Computed values

antipolar Pbca-Hf0.5Zr0.5O2 with 9.38% of the host cations replaced by lanthanum and 9.38% by phosphorus (stress-free, one quasi-random Hf13Zr13La3P3O64 cell) was studied in HSE06 on r2SCAN+rVV10 geometries (remark: not checked against measurements), where its energy referenced to the monoclinic P2_1/c phase equals 53.4 meV per formula unit.
antipolar Pbca-ZrO2 with 6.25% of the host cations replaced by barium and 6.25% by molybdenum (stress-free, one quasi-random Zr28Ba2Mo2O64 cell) was studied in r2SCAN+rVV10 (remark: not checked against measurements; the monoclinic phase is strongly distorted), where its energy referenced to the monoclinic P2_1/c phase equals 7.1 meV per formula unit.